First-principles data

Crystal & Symmetry & Method & Result \\
\hline
K2HfGe2O7 & C2/c & r²SCAN & hole effective mass along a 2.4 m₀; hole eff. mass (b direction) 4.7 m₀; hole effective mass m$_h$* normal to the (001) plane 14 m₀ \\
PrIr2Ge2 & P4/nmm & r²SCAN & Pr 5d PDOS per atom integrated over occupied states 2.2; normalized first moment of the occupied Pr 5d projected density of states about E$_F$ -2.74 eV; Ir 5d PDOS per atom integrated over occupied states 8.1; normalized first moment of the occupied Ir 5d projected density of states about E$_F$ -3.00 eV; Ge 4s PDOS per atom integrated over occupied states 1.4; normalized first moment of the occupied Ge 4s projected density of states about E$_F$ -9.47 eV \\
orthorhombic La$_2$Ag$_3$Ga$_5$ & Ibam & r²SCAN & Ga 4s PDOS per atom integrated over occupied states 1.2; normalized first moment of the occupied Ga 4s projected density of states about E$_F$ -6.42 eV; Ga 4p PDOS per atom integrated over occupied states 2.3; normalized first moment of the occupied Ga 4p projected density of states about E$_F$ -2.72 eV \\
NbMoCo & Fddd & r²SCAN & optical dielectric constant (real part, 633 nm) 0.27; imaginary part of the dielectric function at 633 nm 35 \\